Relaxed structures from a DFT study of randomly placed Ga atoms on Ru sites in Ru (P63/mmc); 3.1 per 100 lattice sites

They can include metastable forms, forms that only their symmetry keeps from distorting, and reference structures, such as a clean host or a free molecule. Many lattices were held, and may come from another functional. Learned potentials proposed many of the starting structures, and made any amorphous part.

A periodic cell (6 Ga and 186 Ru atoms), relaxed in PBEsol with the lattice free:
192
Lattice="5.3735 -9.3081 -8.4977 10.7429 0.0016 8.4933 -5.3711 -9.3008 8.491" pbc="T T T"
Ru 5.376 -10.854 -5.358
Ru 4.033 -8.534 -5.312
Ru 6.724 -8.536 -5.346
Ru 2.69 -12.407 -3.202
Ru 5.363 -12.441 -3.192
Ru 4.006 -10.075 -3.187
Ga 6.718 -10.123 -3.211
Ru 9.422 -10.071 -3.168
Ru 2.689 -7.755 -3.207
Ru 5.366 -7.754 -3.216
Ru 8.062 -7.746 -3.208
Ru 4.039 -5.45 -3.196
Ru 2.695 -15.503 -1.081
Ru 1.342 -13.185 -1.066
Ru 4.035 -13.166 -1.056
Ru 6.717 -13.178 -1.076
Ru 2.688 -10.856 -1.062
Ru 10.744 -10.857 -1.073
Ru 1.363 -8.528 -1.105
Ru 3.994 -8.526 -1.073
Ru 9.423 -8.535 -1.058
Ru 12.076 -8.521 -1.06
Ru 2.713 -6.227 -1.067
Ru 5.37 -6.173 -1.061
Ru 8.07 -6.166 -1.052
Ga 1.347 -3.873 -1.061
Ru 4.06 -3.901 -1.084
Ru 5.365 -10.86 -1.04
Ru 8.069 -10.86 -1.031
Ga 6.711 -8.49 -1.023
Ru -0.002 -17.054 1.048
Ru 2.692 -17.053 1.044
Ru 5.371 -3.101 1.026
Ru 1.351 -14.733 1.068
Ru 4.029 -14.731 1.055
Ru 6.719 -14.733 1.055
Ru 0.003 -12.409 1.053
Ru 2.679 -12.392 1.059
Ru 5.374 -12.407 1.068
Ru 8.059 -12.408 1.062
Ru 10.74 -12.406 1.064
Ru 1.35 -10.102 1.06
Ru 4.032 -10.076 1.057
Ru 6.717 -10.083 1.095
Ru 9.404 -10.079 1.051
Ru 12.084 -10.076 1.064
Ru 14.768 -10.074 1.061
Ga 0.002 -7.759 1.065
Ru 2.708 -7.75 1.07
Ru 10.746 -7.758 1.066
Ru 13.433 -7.756 1.054
Ru 5.348 -7.749 1.109
Ru 8.07 -7.743 1.106
Ru 1.361 -5.416 1.077
Ru 4.025 -5.428 1.06
Ru 6.721 -5.438 1.056
Ru 9.407 -5.43 1.058
Ru -0.011 -3.108 1.094
Ru 2.69 -3.118 1.093
Ru 1.344 -0.773 1.069
Ru 6.733 -3.909 3.146
Ru 9.404 -3.879 3.144
Ru 4.025 -17.804 3.177
Ru 0.003 -15.504 3.172
Ru 2.694 -15.517 3.169
Ru 5.375 -15.501 3.183
Ru 8.052 -15.518 3.18
Ru -1.34 -13.183 3.175
Ru 1.345 -13.179 3.18
Ru 4.028 -13.183 3.178
Ru 6.718 -13.177 3.171
Ru 9.401 -13.178 3.183
Ru 12.085 -13.182 3.189
Ru 0.001 -10.854 3.19
Ru 2.688 -10.852 3.182
Ru 5.368 -10.859 3.193
Ru 8.065 -10.858 3.195
Ru 10.744 -10.851 3.176
Ru 13.426 -10.857 3.178
Ru -1.349 -8.528 3.213
Ru 1.346 -8.53 3.217
Ru 4.028 -8.535 3.2
Ru 6.712 -8.529 3.166
Ru 9.41 -8.536 3.191
Ru 12.086 -8.532 3.18
Ru -0.002 -6.202 3.222
Ru 2.693 -6.194 3.188
Ru 5.366 -6.197 3.193
Ru 8.051 -6.184 3.201
Ru 10.746 -6.21 3.172
Ru 13.433 -6.205 3.179
Ru -1.354 -3.875 3.188
Ru 1.344 -3.877 3.169
Ru 4.022 -3.895 3.184
Ru 2.683 -1.561 3.153
Ga 5.382 -1.553 3.176
Ru 5.382 -17.07 5.297
Ru 8.064 -17.058 5.309
Ru 1.347 -14.736 5.297
Ru 4.02 -14.741 5.298
Ru 6.72 -14.726 5.303
Ru 9.399 -14.728 5.302
Ru 12.089 -14.732 5.304
Ru -2.694 -12.401 5.279
Ru 0.005 -12.401 5.287
Ru 2.687 -12.404 5.316
Ru 5.369 -12.403 5.303
Ru 8.06 -12.407 5.306
Ru 10.742 -12.405 5.31
Ru -1.337 -10.086 5.303
Ru 1.344 -10.085 5.31
Ru 4.032 -10.084 5.295
Ru 6.709 -10.083 5.307
Ru 9.4 -10.084 5.297
Ru 12.103 -10.089 5.302
Ru -0.007 -7.756 5.301
Ru 2.689 -7.753 5.316
Ru 8.055 -7.756 5.294
Ru -2.689 -7.746 5.304
Ru 5.377 -7.741 5.311
Ru 10.74 -7.745 5.32
Ru 6.711 -5.455 5.309
Ru 9.404 -5.455 5.302
Ru -1.34 -5.408 5.313
Ru 1.342 -5.429 5.317
Ru 4.022 -5.414 5.309
Ru 12.084 -5.43 5.264
Ru 2.708 -3.144 5.304
Ru 5.336 -3.101 5.344
Ga 8.049 -3.093 5.3
Ru 10.759 -3.089 5.285
Ru 6.686 -0.745 5.343
Ru 9.414 -17.843 7.436
Ru 5.37 -15.509 7.419
Ru 8.061 -15.5 7.422
Ru 10.743 -15.504 7.422
Ru 1.331 -13.178 7.419
Ru 4.025 -13.192 7.422
Ru 6.72 -13.179 7.436
Ru 9.402 -13.179 7.419
Ru -0.003 -10.853 7.443
Ru 2.695 -10.852 7.421
Ru 5.371 -10.852 7.44
Ru 8.059 -10.853 7.426
Ru 10.742 -10.852 7.426
Ru -2.681 -10.829 7.418
Ru -4.029 -8.522 7.435
Ru -1.35 -8.537 7.428
Ru 1.345 -8.521 7.42
Ru 4.033 -8.525 7.435
Ru 6.711 -8.531 7.415
Ru 9.401 -8.516 7.398
Ru 0 -6.2 7.441
Ru 2.684 -6.203 7.429
Ru 5.363 -6.203 7.436
Ru 8.057 -6.204 7.434
Ru 10.725 -6.212 7.413
Ru 4.016 -3.865 7.447
Ru 9.378 -3.884 7.442
Ru 10.732 -1.517 7.431
Ru 6.729 -3.887 7.464
Ru 8.062 -1.542 7.468
Ru 6.719 -14.73 9.544
Ru 5.373 -12.403 9.536
Ru 8.066 -12.388 9.549
Ru -1.341 -10.075 9.517
Ru 1.348 -10.068 9.518
Ru 4.031 -10.075 9.541
Ru 9.394 -10.1 9.543
Ru -0.003 -7.748 9.541
Ru 8.062 -3.109 9.538
Ru 9.398 -14.732 9.554
Ru 2.687 -12.406 9.561
Ru 6.718 -10.081 9.567
Ru 5.389 -7.752 9.556
Ru 2.688 -7.746 9.551
Ru 8.034 -7.744 9.554
Ru 4.023 -5.423 9.555
Ru 6.71 -5.428 9.563
Ru 9.376 -5.408 9.559
Ru 2.72 -10.852 11.642
Ru 6.722 -13.177 11.686
Ru 8.062 -10.851 11.668
Ru 5.354 -10.848 11.67
Ru 1.351 -8.498 11.669
Ru 4.028 -8.52 11.669
Ru 6.715 -8.526 11.674
Ru 5.373 -6.2 11.683
Ru 8.057 -6.199 11.67
Ru 4.046 -10.052 13.794
Ru 6.713 -10.077 13.802
Ru 5.364 -7.761 13.791

A periodic cell (6 Ga and 186 Ru atoms), relaxed in PBEsol with the lattice free:
192
Lattice="-8.0525 9.3011 -4.2533 -2.6848 4.6418 12.7419 10.7435 9.3041 -0.0065" pbc="T T T"
Ru -6.715 8.522 -3.192
Ru -5.367 10.847 -3.182
Ru -2.691 10.866 -3.199
Ru -4.017 13.14 -3.184
Ru -1.342 13.183 -3.183
Ru -0.013 15.494 -3.194
Ru 2.688 15.509 -3.187
Ru 1.351 17.826 -3.204
Ru -4.023 5.424 -1.077
Ru -1.348 5.424 -1.065
Ru 1.332 5.415 -1.08
Ru -5.37 7.748 -1.053
Ru -0.03 7.743 -1.058
Ru -2.665 7.755 -1.08
Ga 2.654 7.768 -1.072
Ru -6.709 10.082 -1.077
Ru -4.026 10.08 -1.072
Ru -1.338 10.071 -1.067
Ru 1.338 10.11 -1.073
Ru 4.034 10.084 -1.063
Ru 6.72 10.076 -1.077
Ru -5.363 12.4 -1.062
Ru -2.68 12.398 -1.062
Ru 0.006 12.386 -1.068
Ru 2.683 12.401 -1.072
Ru 5.369 12.388 -1.054
Ru 8.065 12.401 -1.089
Ru -1.336 14.729 -1.064
Ru 1.346 14.729 -1.077
Ru 4.03 14.735 -1.091
Ru 2.689 17.049 -1.088
Ru 0.001 17.058 -1.112
Ru 5.39 6.199 1.049
Ru -6.732 8.521 1.017
Ru -4.021 8.525 1.018
Ru 2.682 10.841 1.047
Ru 5.356 10.834 1.017
Ru -1.336 13.173 1.049
Ru 4.027 13.181 1.009
Ru 6.715 13.178 1.013
Ru 0.01 15.474 1.047
Ru 2.69 15.503 1.043
Ru 5.371 15.494 1.012
Ru 1.368 17.835 1.044
Ru 0.001 1.566 1.057
Ru 1.335 3.836 1.073
Ru -1.339 3.876 1.061
Ru -2.675 6.2 1.058
Ru -0.026 6.206 1.058
Ga 2.68 6.15 1.105
Ru -1.347 8.522 1.064
Ru 1.326 8.533 1.091
Ru 4.018 8.516 1.07
Ru 6.714 8.532 1.074
Ru -8.054 10.846 1.053
Ru -5.365 10.846 1.06
Ru -2.689 10.849 1.053
Ru 0.013 10.837 1.058
Ru 8.056 10.857 1.052
Ru -6.714 13.167 1.066
Ru -4.016 13.179 1.067
Ru 1.333 13.191 1.054
Ru -2.679 15.473 1.065
Ga -1.339 17.821 1.059
Ru 5.368 7.75 3.146
Ru -0.017 3.095 3.191
Ru -4.018 5.434 3.185
Ru -1.341 5.425 3.189
Ru 1.334 5.414 3.233
Ru 4.033 5.41 3.231
Ru -2.665 7.73 3.188
Ru -0.014 7.742 3.188
Ga -5.368 7.762 3.175
Ru 2.69 7.755 3.221
Ru -6.713 10.099 3.183
Ru -4.016 10.1 3.182
Ru -1.347 10.073 3.175
Ru 1.343 10.079 3.191
Ru 4.005 10.051 3.185
Ru 6.737 10.066 3.15
Ru 9.4 10.08 3.177
Ru -8.043 12.382 3.193
Ru -5.365 12.397 3.173
Ru -2.686 12.383 3.182
Ru 0.022 12.4 3.184
Ru 2.676 12.402 3.168
Ga 5.377 12.389 3.163
Ru 8.073 12.412 3.167
Ru -4.019 14.724 3.185
Ru -1.338 14.726 3.183
Ru 1.349 14.72 3.178
Ru 4.025 14.736 3.18
Ru -2.683 17.039 3.204
Ru 2.675 17.033 3.18
Ru 0.027 17.051 3.211
Ru 1.353 19.372 3.171
Ru -1.348 3.86 5.32
Ru -2.681 6.2 5.31
Ru -0.005 6.2 5.323
Ru 2.685 6.199 5.298
Ru -4.021 8.524 5.344
Ru -1.342 8.522 5.306
Ru 1.353 8.525 5.32
Ru 4.005 8.524 5.319
Ru -8.055 10.847 5.303
Ru -5.365 10.848 5.304
Ru -2.681 10.848 5.319
Ru 0 10.842 5.299
Ru 2.688 10.838 5.279
Ru 5.351 10.854 5.33
Ru 8.081 10.87 5.303
Ru -9.392 13.174 5.305
Ru -6.71 13.174 5.307
Ru -4.027 13.173 5.308
Ru -1.344 13.176 5.286
Ru 1.347 13.173 5.314
Ru 4.045 13.162 5.331
Ru 6.723 13.173 5.337
Ru -5.364 15.496 5.291
Ru -2.684 15.491 5.316
Ru -0.004 15.499 5.298
Ru 2.698 15.506 5.285
Ru 5.373 15.495 5.34
Ru -4.032 17.834 5.313
Ru -1.336 17.823 5.284
Ru 1.351 17.83 5.305
Ru 4.036 17.83 5.329
Ru 0.011 20.152 5.3
Ru -1.339 5.426 7.434
Ru 1.34 5.424 7.437
Ru -5.368 7.747 7.413
Ru -2.674 7.746 7.441
Ru 0.005 7.745 7.439
Ru 2.689 7.744 7.433
Ru -6.711 10.077 7.428
Ru -4.025 10.078 7.44
Ru -1.34 10.075 7.417
Ru 1.348 10.076 7.432
Ru 4.034 10.066 7.432
Ru -8.052 12.398 7.441
Ru -5.371 12.397 7.422
Ru -2.683 12.395 7.418
Ru 0.001 12.396 7.386
Ru 2.699 12.393 7.388
Ru 5.381 12.397 7.41
Ru 8.065 12.403 7.44
Ru -6.705 14.719 7.426
Ru -4.026 14.722 7.429
Ru -1.333 14.728 7.414
Ru 1.355 14.738 7.369
Ru 4.027 14.727 7.427
Ru 6.728 14.726 7.441
Ru -2.678 17.048 7.419
Ru -5.374 17.06 7.424
Ru 0.002 17.05 7.414
Ru 2.689 17.052 7.432
Ru -1.334 19.375 7.43
Ru 1.345 19.378 7.408
Ru 0.01 21.7 7.416
Ru 6.722 10.076 7.468
Ru -1.33 8.534 9.547
Ru -5.371 10.846 9.547
Ru 0.006 10.846 9.527
Ru 2.695 10.825 9.542
Ru -4.008 13.166 9.542
Ru -1.354 13.185 9.511
Ga 1.385 13.2 9.502
Ru 4.066 13.184 9.55
Ru -2.684 15.495 9.545
Ru 2.719 15.523 9.528
Ru 5.378 15.501 9.547
Ru -1.329 17.809 9.54
Ru 1.341 17.816 9.546
Ru 4.025 17.813 9.544
Ru -2.68 6.199 9.553
Ru -0.001 6.194 9.567
Ru -4.026 8.52 9.552
Ru 1.345 8.516 9.554
Ru -8.053 10.845 9.555
Ru -2.679 10.851 9.558
Ru 5.364 10.857 9.552
Ru -6.707 13.165 9.551
Ru 6.7 13.172 9.553
Ru -0.015 15.521 9.554
Ru 1.354 10.061 11.648
Ru -1.344 5.419 11.675
Ru 0.001 7.747 11.685
Ru -2.674 7.756 11.675
Ru 4.039 10.07 11.679
Ru 2.704 12.389 11.7
Ru 5.359 12.395 11.668
Ru 6.719 14.722 11.694

A periodic cell (6 Ga and 186 Ru atoms), relaxed in PBEsol with the lattice free:
192
Lattice="1.341 -2.3274 12.7382 -12.0869 -6.9769 0.0029 6.715 -11.6265 -4.2451" pbc="T T T"
Ru -5.369 -17.053 -3.2
Ru -2.684 -17.053 -3.18
Ru -4.028 -14.725 -3.172
Ru -1.349 -14.729 -3.187
Ru 1.35 -14.742 -3.171
Ru -0.007 -12.396 -3.201
Ru 2.681 -12.398 -3.217
Ru 5.375 -12.403 -3.215
Ru 4.029 -10.075 -3.164
Ru -4.029 -17.832 -1.062
Ru -5.376 -15.511 -1.058
Ru -2.688 -15.5 -1.072
Ru 0.004 -15.52 -1.085
Ru -6.712 -13.175 -1.06
Ru -4.03 -13.176 -1.06
Ru -1.329 -13.175 -1.062
Ru 1.302 -13.176 -1.095
Ga 4.028 -13.175 -1.069
Ru -8.056 -10.853 -1.056
Ru -5.37 -10.853 -1.061
Ru -0.005 -10.854 -1.068
Ru -2.689 -10.843 -1.065
Ru 2.668 -10.819 -1.098
Ru 5.389 -10.823 -1.078
Ru -6.714 -8.529 -1.063
Ru -4.028 -8.531 -1.092
Ru -1.336 -8.528 -1.107
Ru 1.355 -8.541 -1.065
Ru 4.034 -8.521 -1.093
Ru -2.681 -6.191 -1.098
Ru 0.001 -6.194 -1.069
Ru 2.685 -6.195 -1.064
Ru 1.344 -3.877 -1.056
Ru -4.028 -10.084 1.045
Ru -5.385 -7.748 1.047
Ga -2.654 -7.736 1.029
Ru -2.682 -3.109 1.027
Ru -5.345 -17.039 1.051
Ru -2.701 -17.048 1.059
Ru -6.696 -14.711 1.07
Ru -4.014 -14.731 1.066
Ru -1.361 -14.72 1.063
Ga 1.355 -14.713 1.072
Ru -8.059 -12.409 1.062
Ru -5.378 -12.403 1.063
Ru -2.685 -12.403 1.057
Ru -0.03 -12.368 1.062
Ru 2.691 -12.406 1.086
Ru 5.387 -12.439 1.089
Ru -9.4 -10.072 1.059
Ru -6.715 -10.075 1.068
Ru -1.317 -10.119 1.07
Ru 1.307 -10.066 1.065
Ga 4.026 -10.092 1.07
Ru -10.736 -7.76 1.078
Ru -8.044 -7.757 1.058
Ru 0.029 -7.737 1.054
Ru 2.653 -7.735 1.059
Ru -6.721 -5.426 1.054
Ru -4.043 -5.412 1.054
Ru -1.316 -5.404 1.05
Ru 1.355 -5.439 1.062
Ru -0.008 -3.109 1.055
Ru -4.029 -17.826 3.158
Ru -1.346 -17.825 3.192
Ru -5.373 -15.503 3.186
Ru -2.687 -15.503 3.187
Ru -0.004 -15.507 3.22
Ru 2.686 -15.51 3.214
Ru -6.708 -13.167 3.189
Ru -4.029 -13.176 3.191
Ru -1.354 -13.17 3.193
Ru 1.337 -13.17 3.222
Ru 4.025 -13.176 3.168
Ru 6.718 -13.174 3.161
Ru -8.06 -10.856 3.186
Ru -5.398 -10.878 3.19
Ru -2.67 -10.871 3.188
Ru -0.005 -10.852 3.195
Ru 2.682 -10.852 3.218
Ru 5.375 -10.848 3.222
Ru -9.399 -8.526 3.186
Ru -6.746 -8.54 3.194
Ga -4.066 -8.545 3.222
Ru -1.337 -8.534 3.211
Ru 1.327 -8.524 3.191
Ru 4.024 -8.521 3.21
Ru -8.054 -6.201 3.196
Ru -5.377 -6.157 3.178
Ru -2.683 -6.192 3.202
Ru -0.01 -6.189 3.178
Ru 2.689 -6.205 3.19
Ru -4.044 -3.897 3.161
Ru -1.327 -3.911 3.185
Ru 1.342 -3.875 3.197
Ru 0.028 -1.564 3.17
Ga -4.026 -19.38 5.315
Ru -0.002 -17.056 5.317
Ru -5.39 -17.041 5.316
Ru -2.671 -17.035 5.316
Ru -6.708 -14.74 5.317
Ru -4.034 -14.736 5.31
Ru -1.358 -14.74 5.319
Ru 1.339 -14.725 5.287
Ru 4.032 -14.727 5.307
Ru -8.062 -12.405 5.309
Ru -5.375 -12.406 5.316
Ru -2.685 -12.403 5.308
Ru -0.009 -12.399 5.314
Ru 2.701 -12.408 5.314
Ru 5.342 -12.402 5.323
Ru -9.398 -10.084 5.307
Ru -6.718 -10.084 5.31
Ru -4.038 -10.095 5.348
Ru -1.348 -10.083 5.322
Ru 1.331 -10.078 5.313
Ru 4.025 -10.075 5.287
Ru -10.742 -7.755 5.33
Ru -8.051 -7.739 5.308
Ru -2.696 -7.735 5.342
Ru 0.002 -7.749 5.309
Ru 2.677 -7.749 5.314
Ru -4.027 -5.462 5.321
Ru -6.72 -5.449 5.321
Ru -1.341 -5.432 5.314
Ru 1.346 -5.432 5.309
Ru -2.653 -3.1 5.338
Ru -0.024 -3.088 5.295
Ru -5.384 -7.751 5.353
Ru -1.345 -17.829 7.434
Ru -5.375 -15.5 7.429
Ru -2.689 -15.5 7.443
Ru 0 -15.506 7.443
Ru 2.678 -15.506 7.427
Ru -6.718 -13.179 7.437
Ru -4.031 -13.18 7.43
Ru -1.342 -13.182 7.43
Ru 1.343 -13.18 7.43
Ru 4.024 -13.172 7.414
Ru -8.056 -10.856 7.429
Ru -5.376 -10.859 7.44
Ru -2.68 -10.857 7.443
Ru -0.003 -10.853 7.433
Ru 2.689 -10.854 7.439
Ru 5.369 -10.859 7.434
Ru -9.394 -8.536 7.403
Ru -6.719 -8.531 7.441
Ru -4.031 -8.527 7.43
Ru -1.339 -8.53 7.436
Ru 1.343 -8.529 7.431
Ru 4.026 -8.525 7.428
Ru -5.376 -6.196 7.44
Ru -2.682 -6.198 7.439
Ru 0.001 -6.203 7.41
Ru 2.686 -6.202 7.433
Ru -1.34 -3.882 7.449
Ru 1.339 -3.874 7.422
Ru -4.034 -17.827 7.475
Ru 6.713 -13.177 7.461
Ru -2.692 -12.409 9.548
Ru -0.004 -12.41 9.547
Ru -6.72 -10.081 9.548
Ru -4.033 -10.077 9.549
Ru 4.026 -10.072 9.531
Ru -2.695 -7.751 9.54
Ru 0 -7.75 9.547
Ru -0.009 -3.13 9.546
Ru -5.378 -17.049 9.56
Ru -6.717 -14.732 9.564
Ru -4.033 -14.732 9.553
Ru -1.344 -14.731 9.567
Ru -8.066 -12.391 9.555
Ru -5.372 -12.407 9.571
Ru 2.675 -12.404 9.556
Ru -9.396 -10.109 9.56
Ru -1.346 -10.076 9.56
Ru 1.35 -10.074 9.552
Ru -5.386 -7.752 9.555
Ru 2.683 -7.756 9.557
Ru -8.037 -7.746 9.558
Ru -4.027 -5.437 9.567
Ru -1.34 -5.413 9.557
Ru 1.34 -5.429 9.558
Ru -8.054 -10.853 11.677
Ru -9.397 -8.533 11.712
Ru -6.713 -8.533 11.684
Ru -4.028 -8.521 11.678
Ru -5.368 -6.199 11.677
Ru -2.693 -6.205 11.674
Ru 0.007 -6.201 11.665
Ru -1.346 -3.876 11.706
Ru 1.35 -3.881 11.667
